According to r²SCAN+rVV10, AlN (wurtzite), Mg content 8.33% and Hf content 8.33% of cation sites (zero external stress, single Al40Mg4Hf4N48 SQS cell, lowest-lying free (unconstrained) switching path found, 48-f.u. cell) (remark: not checked against measurements) has a switching barrier of 83.2 meV per formula unit.

At the DFT-PBEsol level, wurtzite GaN with Zn on 4.17% of the cation sites and Ta on 2.08% of the cation sites (stress-free, one quasi-random Ga45Zn2TaN48 cell, lowest unconstrained path found for polarization reversal in 48 formula units) (remark: not checked against measurements) shows a switching barrier of 109.1 meV per formula unit.

According to DFT (LDA), polar orthorhombic (Pca21) Hf0.75Zr0.25O2 with uncompensated vacancies on 4.69% of the O sites (stress-free, one quasi-random Hf24Zr8O61 cell, uniform polarization reversal through the tetragonal structure) (remark: not checked against measurements) has a switching barrier of 62.3 meV per formula unit, an energy of the reversed state relative to the start, with the dopants left in place of 4.5 meV per formula unit and a spontaneous polarization (half the charge switched along c) of 58.5 μC/cm².

At the DFT-PBEsol level, wurtzite AlN with B on 16.7% of the cation sites (stress-free, one quasi-random Al40B8N48 cell, lowest unconstrained path found for polarization reversal in 48 formula units) (remark: not checked against measurements) shows a switching barrier of 79.1 meV per formula unit.

According to DFT-r2SCAN, wurtzite-structure Al0.75Sc0.25N with 6.25% cation-site occupancy by silicon and 2.08% charge-compensating metal-site vacancies (zero external stress, single Al32Sc12Si3N48 SQS cell, concerted ferroelectric switching via layered hexagonal geometry) (remark: not checked against measurements) has a switching barrier of 148.1 meV per formula unit, an energy of the reversed state relative to the start, with the dopants left in place of -0.6 meV per formula unit and a spontaneous polarization (half the charge switched along c) of 117.0 μC/cm².

According to DFT-PBEsol, polar orthorhombic (Pca21) HfO2 with La on 6.25% of the cation sites and W on 3.12% of the cation sites (at zero stress, one Hf29La2WO64 SQS realization, spatially uniform switching, roles of polar and spacer layers exchanged) (remark: not checked against measurements; another path to the same state is lower) has a switching barrier of 72.5 meV per formula unit.

According to DFT-r2SCAN, polar orthorhombic (Pca21) ZrO2 with Ti on 6.25% of the cation sites (stress-free, one quasi-random Zr30Ti2O64 cell, lowest unconstrained path found for polarization reversal in 32 formula units) (remark: not checked against measurements; the saddle is unconfirmed) has a switching barrier of 26.1 meV per formula unit.

According to DFT-PBEsol, wurtzite-structure GaN with 18.8% cation-site occupancy by hafnium and 6.25% charge-compensating metal-site vacancies (zero external stress, single Ga36Hf9N48 SQS cell, concerted ferroelectric switching via layered hexagonal geometry) (remark: not checked against measurements) has a switching barrier of 220.5 meV per formula unit, an energy of the reversed state relative to the start, with the dopants left in place of -3.5 meV per formula unit and a spontaneous polarization (half the charge switched along c) of 109.6 μC/cm².

At the DFT-PBEsol level, Pca2₁ HfO2 with 3.12% Ce on the cation sites (zero external stress, single Hf31CeO64 SQS cell, lowest-lying free (unconstrained) switching path found, 32-f.u. cell) (remark: not checked against measurements) shows a switching barrier of 60.2 meV per formula unit.

At the DFT (LDA) level, Be-substituted wurtzite ZnO (50% cation-site substitution) (zero external stress, single Zn24Be24O48 SQS cell, lowest-lying free (unconstrained) switching path found, 48-f.u. cell) (remark: not checked against measurements) shows a switching barrier of 45.1 meV per formula unit.

At the DFT (LDA) level, B-substituted wurtzite Al0.75Sc0.25N (8.33% cation-site substitution) ((0001) film under +2% biaxial strain, one quasirandom Al32Sc12B4N48 supercell, lowest of the unconstrained polarization-reversal paths found, 48 f.u. reversed) (remark: not checked against measurements) shows a switching barrier of 38.4 meV per formula unit.

At the DFT-PBEsol level, polar orthorhombic (Pca21) ZrO2 with Mn on 3.12% of the cation sites and compensating vacancies on 1.56% of the O sites (stress-free, one quasi-random Zr31MnO63 cell, uniform polarization reversal with the polar and spacer layers swapping roles) (remark: not checked against measurements) shows a switching barrier of 41.3 meV per formula unit, an energy of the reversed state relative to the start, with the dopants left in place of 18.2 meV per formula unit and a spontaneous polarization (half the charge switched along c) of 51.0 μC/cm².

At the HSE06 on r²SCAN+rVV10 geometries level, polar orthorhombic (Pca21) HfO2 with Sr on 3.12% of the cation sites and compensating vacancies on 1.56% of the O sites ((111) film at -3% biaxial strain, one quasi-random Hf31SrO63 cell, uniform polarization reversal through the tetragonal structure) (remark: not checked against measurements; the tetragonal structure is no minimum here, so the path may pass by others) shows a switching barrier of 45.8 meV per formula unit.

According to r²SCAN+rVV10, wurtzite-type Al0.67Sc0.33N substituted with beryllium on 12.5% of the cation sites and compensating nitrogen vacancies on 4.17% of the nitrogen sites (zero external stress, single Al26Sc16Be6N46 SQS cell, lowest-lying free (unconstrained) switching path found, 48-f.u. cell) (remark: not checked against measurements) has a switching barrier of 43.9 meV per formula unit.

According to HSE06 on r²SCAN+rVV10 geometries, wurtzite AlN doped with Sc (16.7% of all cation sites), with the dopants filling adjacent c-planes in sequence (Al40Sc8N48 cell at zero stress, uniform ferroelectric switching through the h-BN-like structure) (remark: not checked against measurements) has a switching barrier of 155.9 meV per formula unit.

According to r²SCAN+rVV10, polar orthorhombic (Pca21) ZrO2 with Ge on 6.25% of the cation sites ((111) film at -2% biaxial strain, one quasi-random Zr30Ge2O64 cell, lowest unconstrained path found for polarization reversal in 32 formula units) (remark: not checked against measurements; the path passes a structure below both polar states; its saddle is one of uniform reversal) has a switching barrier of 0.4 meV per formula unit.